{"formula": "Hf2InN", "sg": "P63/mmc", "case": "neutral C interstitial, 32-atom cell", "xc": "mTASK", "density of states within about 0.4 eV of the Fermi level [states/eV per atom]": 0.292}
{"formula": "CoFe₆Si", "sg": "P4/mmm", "case": "neutral Fe on the Co site (FeCo), 32 atoms per supercell", "xc": "r2SCAN+rVV10", "density of states within about 0.4 eV of the Fermi level [states/eV per atom]": 0.566, "spin polarisation near the Fermi level [%]": -38.43, "net spin moment of the cell [μB]": 68.75, "largest spin moment on one atom [μB]": 2.810}
{"formula": "Cr₄Mo₅", "sg": "I4/mmm", "case": "W incorporated on the Mo sublattice (WMo) (14-fold site), 10% W doping", "xc": "r2SCAN-L", "density of states within about 0.4 eV of the Fermi level [states/eV per atom]": 0.779}
{"formula": "TiV4Mo", "sg": "Cmmm", "xc": "HISS", "density of states within about 0.4 eV of the Fermi level [states/eV per atom]": 0.766, "energy of mixing from V5Mo and Ti5Mo in the Cmmm structure [meV/atom]": 50.17}